Q: What does rev-vdW-DF2//r2SCAN+rVV10 give for a neutral Si atom on Ga's site in +3.0% biaxially strained clean GaN(10-10) (1.40 nm² surface cell) (remark: r2SCAN+rVV10 missed its lab check; may include the trapping of the dopant's carrier)?
A: The ΔE_seg(L6→L1, the top layer), negative for favourable segregation is 0.17 eV, the segregation energy, 6th atomic layer → 2nd atomic layer (negative = favourable) is -0.69 eV, the ΔE_seg from layer 6 to layer 3, negative when the atom prefers layer 3 is 0.13 eV and the layer-6-to-layer-4 segregation energy, negative values favour segregation is -0.19 eV.

Q: What does HSE06-D3(BJ)//r2SCAN+rVV10 give for a neutral Bi atom on Si's site in H-terminated Si(110) (1.25 nm² surface cell) (remark: r2SCAN+rVV10 missed its lab check; its electronic state is in doubt)?
A: The ΔE_seg(L6→L1, the top layer), negative for favourable segregation is 0.25 eV, the segregation energy, 6th atomic layer → 2nd atomic layer (negative = favourable) is 0.09 eV, the ΔE_seg from layer 6 to layer 3, negative when the atom prefers layer 3 is 0.03 eV, the layer-6-to-layer-4 segregation energy, negative values favour segregation is -0.01 eV and the segregation energy from the sixth atomic layer to the top atomic layer, with that site's H gone to the gas as ½ H2 (negative if favourable) is -1.44 eV.

Task: estimate the rev-vdW-DF2//r2SCAN+rVV10 result for a neutral Al atom on Si's site in Cl-terminated Si(110) (1.25 nm² surface cell) (remark: r2SCAN+rVV10 missed its lab check; includes the strain of a crowded layer).
Answer: ΔE_seg(L6→L1, the top layer), negative for favourable segregation -0.55 eV, segregation energy, 6th atomic layer → 2nd atomic layer (negative = favourable) -0.02 eV, ΔE_seg from layer 6 to layer 3, negative when the atom prefers layer 3 -0.08 eV, layer-6-to-layer-4 segregation energy, negative values favour segregation -0.07 eV and segregation energy from the sixth atomic layer to the top atomic layer, with that site's Cl gone to the gas as ½ Cl2 (negative if favourable) 1.03 eV

Task: estimate the HSE06-D3(BJ)//r2SCAN+rVV10 result for a neutral C atom on As's site in clean GaAs(110) (1.35 nm² cell) (remark: r2SCAN+rVV10 missed its lab check; its electronic state is in doubt).
Answer: ΔE_seg(L6→L1, the top layer), negative for favourable segregation -0.13 eV, segregation energy, 6th atomic layer → 2nd atomic layer (negative = favourable) -0.20 eV, ΔE_seg from layer 6 to layer 3, negative when the atom prefers layer 3 0.08 eV and layer-6-to-layer-4 segregation energy, negative values favour segregation -0.05 eV